First-principles data

harmonic transition-state theory on RPBE//rev-vdW-DF2 predicts that *CH3O → *HCHO + *H over Rh(211) has a log10 of the forward rate constant in s⁻¹ (200 °C) of 6.4, a log10 of the forward rate constant in s⁻¹ (300 °C) of 7.5, a log10 of the forward rate constant in s⁻¹ (400 °C) of 8.2 and a log10 of the backward rate constant in s⁻¹ (300 °C, per site at unit coverages) of 6.1.

harmonic transition-state theory on RPBE//rev-vdW-DF2 predicts that bond cleavage in CH3CH2I* yielding CH2CH2I* and H* on the (0001) facet of Ru after preadsorption of 1.9 C5H4Et per nm² (in-plane cell area 1.59 nm²) (remark: the saddle is mainly another motion than the bond's breaking; may be too fast, as any rise to the separated fragments isn't counted; a reactant or product has no intact minimum; further bonds break past the saddle) has a log10 of the forward rate constant in s⁻¹ (200 °C) of 12.6, a log10 of the forward rate constant in s⁻¹ (300 °C) of 12.6 and a log10 of the forward rate constant in s⁻¹ (400 °C) of 12.7.

harmonic transition-state theory on optB88-vdW//rev-vdW-DF2 gives H2_ad → 2 H_ad on Mo(110) with a preadsorbed H layer of 8.0 atoms nm⁻² (in-plane cell area 1.12 nm²) (remark: the same calculation in rev-vdW-DF2 missed its lab check on clean surfaces' barriers; it may split as it lands) a log10 of the forward rate constant in s⁻¹ (200 °C) of 12.9, a log10 of the forward rate constant in s⁻¹ (300 °C) of 12.9 and a log10 of the forward rate constant in s⁻¹ (400 °C) of 13.0.

harmonic transition-state theory on r2SCAN+rVV10//rev-vdW-DF2 predicts that CH2CO(ads) → CH2(ads) + CO(ads) on Ir(111) (remark: the same calculation in rev-vdW-DF2 missed its lab check on barriers) has a log10 of the forward rate constant in s⁻¹ (200 °C) of 7.9, a log10 of the forward rate constant in s⁻¹ (300 °C) of 9.0, a log10 of the forward rate constant in s⁻¹ (400 °C) of 9.8, a log10 of the backward rate constant in s⁻¹ (300 °C, per site at unit coverages) of 0.0 and a log10 of the reaction probability per collision from the gas (300 °C) of 0.0.